{"compound": "LiAgS", "space_group": "Cmme", "method": "MACE-MPA-0 (machine-learned potential)", "bulk modulus [GPa]": 37}
{"compound": "Bi₂Pd", "space_group": "I4/mmm", "method": "PET-OMAD-S (machine-learned potential)", "bulk modulus [GPa]": 55}
{"compound": "BaSr₂SnO", "space_group": "P4/mmm", "method": "PET-OMAD-S (machine-learned potential)", "bulk modulus [GPa]": 44}
{"compound": "Sc₂YN₃", "space_group": "Cmcm", "method": "DFT-PBEsol", "bulk modulus [GPa]": 193}
{"compound": "HfNbFe", "space_group": "Imma", "method": "DFT-HSE06", "bulk modulus [GPa]": 180}
{"compound": "SnPbSi₂", "space_group": "R3m", "method": "DFT-r2SCAN", "bulk modulus [GPa]": 53}
{"compound": "ReRh2", "space_group": "Immm", "method": "DFT-HSE06", "bulk modulus [GPa]": 349}
{"compound": "Sr₂MgO₂ClBr", "space_group": "I4mm", "method": "DFT-PBEsol", "bulk modulus [GPa]": 49}
{"compound": "Ca₂TiO₄", "space_group": "Pbam", "method": "DFT-PBEsol", "bulk modulus [GPa]": 140}
{"compound": "La4Pt", "space_group": "P2/m", "method": "DFT-r2SCAN", "bulk modulus [GPa]": 26}
{"compound": "Hf₃VN₄", "space_group": "P6̄m2", "method": "MACE-MPA-0 (machine-learned potential)", "bulk modulus [GPa]": 240}
{"compound": "WAlB₄", "space_group": "P6/mmm", "method": "DFT-HSE06", "bulk modulus [GPa]": 253}